DFT results

Within DD-PBE0 on HSE06 geometries, the Mn_Ga-Sn_Ga complex in hexagonal gallium mononitride (charge 0, spin 5/2, about C1 symmetry, nucleus: Ga with 4 N at 1.90 to 1.96 Å, 3.17 Å from the atom with the most spin, mean of 2 alike) is found to have a nuclear quadrupole coupling constant (NQCC) of gallium-69 of -11.1 MHz and a net spin within the atom's Voronoi cell of 0.009 electrons.